DFT results

- ordered InGaSn0.5Ge0.5Se3 (#38), +0.75% (001) biaxial strain: PBEsol V/N 23.2 Å3/atom
- ordered Zr0.5Ti0.5SeHBr (#160): evGW0@PBEsol computed E_gap 2.74 eV
- VTa8 (I4/mmm), on the lattice of VMo8: r2SCAN bulk elastic modulus 318 GPa
- Cs2PbTe2 (#72): HSE06 distance from Te to its farthest first-shell neighbor 3.153 angstrom